Formula & Case & Method & Remark & Bader atomic charge q(N) in the electronic ground state [e] & Bader charge on core-ionised N, counting the hole's positive charge [e] \\
\hline
bare TiN(100) & surface N atom (bonded to 5 Ti, and to Si of the adsorbate; 0.3 Å above the adsorbate-free surface's top heavy atom) beside the adsorbed product of the step SiMe3Cl → SiMe3* + Cl*, coverage 0.86 per nm² & r²SCAN on r²SCAN+rVV10 geometries & the product may have lower forms & -2.09 & -1.67 \\